Computed values

Compound & Case & Theory & Remark & In 1s XPS binding energy shift (initial-state approximation) referenced to the mean of all In sites in the defect-free film [eV] & Change in the atom's initial-state In 1s binding energy on introducing the defect [eV] \\
\hline
amorphous 1:4:1 indium-gallium-zinc oxide & In atom (with a share of the trapped electrons; neighbours O at 2.07, 2.10, 2.11 and 2.21 Å; nearest metal Ga at 2.61 Å; 4.79 Å from the defect) at interstitial H (charge -1; as a hydroxyl; nearest metals Ga at 2.5 Å, Ga at 2.6 Å, In at 2.8 Å, Ga at 2.8 Å and Ga at 3.6 Å) & DFT-r2SCAN & not checked against measurements; a learned potential made the glass; metals trap two of the electrons, and in HSE06 such forms are almost never as stable as charge +1; without the cell's charged background, about 0.2 eV higher per unit of positive charge; with the core hole its sign may differ & 0.25 & -0.42 \\
amorphous In-Ga-Zn oxide (In:Ga:Zn = 3:2:1) & In atom (with a share of the trapped electrons; neighbours O at 2.08, 2.13, 2.16 and 2.19 Å; nearest metal In at 2.90 Å; 4.51 Å from the defect) at interstitial H (charge -1; as a hydroxyl; nearest metals Ga at 2.4 Å, In at 2.5 Å, In at 2.8 Å, In at 3.0 Å and In at 3.6 Å) & DFT-r2SCAN & not checked against measurements; a learned potential made the glass; it may ionize in a larger cell; metals trap two of the electrons, and in HSE06 such forms are almost never as stable as charge +1; without the cell's charged background, about 0.2 eV higher per unit of positive charge; with the core hole its sign may differ & 0.31 & -0.12 \\
amorphous 2:3:1 indium-gallium-zinc oxide & In atom (bonded to 6 O; 3.51 Å from the defect) at an O vacancy holding two H (charge 0; as two H on metals; the missing O was bonded to 1 In, 2 Ga and 1 Zn; nearest metals Ga at 2.0 Å, Ga at 2.2 Å, In at 2.3 Å, Zn at 2.8 Å and Ga at 3.4 Å) & DFT-r2SCAN & not checked against measurements; a learned potential made the glass; with the core hole its sign may differ & -0.40 & 0.14 \\
amorphous 1:2:1 indium-gallium-zinc oxide & In atom (bonded to 6 O; 3.53 Å from the defect) at an O vacancy (charge 0; the missing O was bonded to 1 In, 1 Ga and 1 Zn; nearest metals In at 1.3 Å, Ga at 1.7 Å, Zn at 3.2 Å, In at 3.4 Å and Zn at 3.5 Å) & DFT-r2SCAN & not checked against measurements; a learned potential made the glass; includes a lasting rearrangement of the glass; with the core hole its sign may differ & 0.16 & -0.01 \\
amorphous 3:1:2 indium-gallium-zinc oxide & In atom (bonded to 5 O; to 6 O without the defect; 3.13 Å from the defect) at an O vacancy with one H 2.8 Å away (charge -1; as H on metal; the missing O was bonded to 1 In, 1 Ga and 2 Zn; the metals nearest to the vacant site are Ga at 1.5 Å, In at 1.8 Å, Zn at 2.7 Å, Zn at 2.9 Å and Zn at 3.0 Å) & DFT-r2SCAN & not checked against measurements; a learned potential made the glass; it may ionize in a larger cell; metals trap two of the electrons, and in HSE06 such forms are almost never as stable as charge +1; without the cell's charged background, about 0.2 eV higher per unit of positive charge; with the core hole its sign may differ & -0.04 & 0.03 \\
amorphous In2O3 & In atom (neighbours O at 2.07, 2.18, 2.18, 2.29 and 2.31 Å; H at 1.91 Å; nearest metal In at 3.16 Å; 1.91 Å from the defect) at an O vacancy holding two H (charge 0; as two H on metals; the missing O was bonded to 4 In; nearest metals In at 2.1 Å, In at 2.2 Å, In at 2.4 Å, In at 2.9 Å and In at 3.9 Å) & DFT-r2SCAN & not checked against measurements; a learned potential made the glass; with the core hole its sign may differ & 0.02 & -0.25 \\
amorphous oxide of In and Zn in the atomic ratio 2:1 & In atom (bonded to 6 O; 3.04 Å from the defect) at an O vacancy holding one H (charge -1; as H on metal; the missing O was bonded to 3 In; nearest metals In at 1.8 Å, In at 2.1 Å, In at 2.7 Å, In at 3.5 Å and In at 3.6 Å) & DFT-r2SCAN & not checked against measurements; a learned potential made the glass; it may ionize in a larger cell; metals trap two of the electrons, and in HSE06 such forms are almost never as stable as charge +1; without the cell's charged background, about 0.2 eV higher per unit of positive charge; with the core hole its sign may differ & 0.21 & 0.37 \\
amorphous oxide of In and Ga in the atomic ratio 2:1 & In atom (with a share of the trapped electrons; neighbours O at 2.09, 2.11, 2.14 and 2.45 Å; nearest metal In at 2.81 Å; 3.11 Å from the defect) at interstitial H (charge -1; as a hydroxyl; nearest metals Ga at 2.4 Å, In at 2.6 Å, Ga at 2.8 Å, In at 3.0 Å and In at 3.1 Å) & DFT-r2SCAN & not checked against measurements; a learned potential made the glass; metals trap two of the electrons, and in HSE06 such forms are almost never as stable as charge +1; without the cell's charged background, about 0.2 eV higher per unit of positive charge; with the core hole its sign may differ & 0.22 & -0.23 \\
amorphous oxide of In and Zn in the atomic ratio 5:1 & In atom (bonded to 6 O; 3.29 Å from the defect) at interstitial H (charge -1; as H on metal; nearest metals In at 1.9 Å, In at 2.0 Å, In at 2.8 Å, Zn at 3.0 Å and In at 3.2 Å) & DFT-r2SCAN & not checked against measurements; a learned potential made the glass; usually not the lowest form at this charge; includes a lasting rearrangement of the glass; without the cell's charged background, about 0.2 eV higher per unit of positive charge; with the core hole its sign may differ & -0.50 & -0.13 \\
amorphous oxide of In and Ga in the atomic ratio 1:5 & In atom (bonded to 6 O; 3.67 Å from the defect) at interstitial H (charge +1; as a hydroxyl; nearest metals Ga at 2.4 Å, In at 2.6 Å, Ga at 2.7 Å, Ga at 2.9 Å and Ga at 3.0 Å) & DFT-r2SCAN & not checked against measurements; a learned potential made the glass; without the cell's charged background, about 0.2 eV higher per unit of positive charge; with the core hole its sign may differ & -0.53 & 0.04 \\
amorphous 10:1:1 indium-gallium-zinc oxide & In atom (with a share of the trapped electrons; neighbours O at 2.17, 2.19, 2.20 and 2.39 Å; nearest metal In at 2.97 Å; 1.95 Å from the defect) at an O vacancy with one H 3.6 Å away (charge -1; as H on metal; the missing O was bonded to 3 In and 1 Zn; the metals nearest to the vacant site are In at 1.7 Å, In at 2.0 Å, In at 2.3 Å, In at 3.5 Å and In at 3.9 Å) & DFT-r2SCAN & not checked against measurements; a learned potential made the glass; it may ionize in a larger cell; metals trap two of the electrons, and in HSE06 such forms are almost never as stable as charge +1; without the cell's charged background, about 0.2 eV higher per unit of positive charge; with the core hole its sign may differ & 0.20 & 0.09 \\
amorphous 3:1:1 indium-gallium-zinc oxide & In atom (bonded to 5 O; 3.52 Å from the defect) at interstitial H (charge -1; as a hydroxyl; nearest metals Ga at 2.5 Å, In at 2.6 Å, In at 2.6 Å, Ga at 2.6 Å and In at 3.1 Å) & DFT-r2SCAN & not checked against measurements; a learned potential made the glass; metals trap two of the electrons, and in HSE06 such forms are almost never as stable as charge +1; without the cell's charged background, about 0.2 eV higher per unit of positive charge; with the core hole its sign may differ & 0.30 & 0.56 \\
amorphous oxide of In and Ga in the atomic ratio 1:1 & In atom (bonded to 5 O; 2.69 Å from the defect) at two interstitial H from a split H2 (charge 0; as one H on metal and a hydroxyl; the metals nearest to either H are In at 1.8 Å, Ga at 2.3 Å, In at 2.7 Å, In at 2.7 Å and In at 2.8 Å) & DFT-r2SCAN & not checked against measurements; a learned potential made the glass; with the core hole its sign may differ & 0.07 & 0.17 \\
amorphous 5:1:3 indium-gallium-zinc oxide & In atom (bonded to 5 O; 2.94 Å from the defect) at interstitial H (charge +1; as a hydroxyl; nearest metals In at 2.5 Å, Ga at 2.5 Å, Zn at 2.9 Å, In at 2.9 Å and In at 3.1 Å) & DFT-r2SCAN & not checked against measurements; a learned potential made the glass; includes a lasting rearrangement of the glass; without the cell's charged background, about 0.2 eV higher per unit of positive charge; with the core hole its sign may differ & 0.23 & -0.10 \\
amorphous In-Ga-Zn oxide (In:Ga:Zn = 4:1:1) & In atom (with a share of the trapped electrons; neighbours O at 2.17, 2.18, 2.20 and 2.26 Å; H at 2.12 Å; nearest metal In at 2.69 Å; 1.79 Å from the defect) at an O vacancy holding one H (charge -1; as H on metal; the missing O was bonded to 4 In; nearest metals In at 1.8 Å, In at 2.1 Å, In at 2.5 Å, In at 2.5 Å and Ga at 3.4 Å) & DFT-r2SCAN & not checked against measurements; a learned potential made the glass; it may ionize in a larger cell; metals trap two of the electrons, and in HSE06 such forms are almost never as stable as charge +1; without the cell's charged background, about 0.2 eV higher per unit of positive charge; with the core hole its sign may differ & 0.47 & 0.61 \\
amorphous oxide of In and Zn in the atomic ratio 1:3 & In atom (bonded to 4 O; 2.50 Å from the defect) at interstitial H (charge -1; as H on metal; nearest metals Zn at 1.7 Å, In at 1.9 Å, Zn at 2.2 Å, In at 2.5 Å and Zn at 2.9 Å) & DFT-r2SCAN & not checked against measurements; a learned potential made the glass; usually not the lowest form at this charge; without the cell's charged background, about 0.2 eV higher per unit of positive charge; with the core hole its sign may differ & 0.00 & -0.02 \\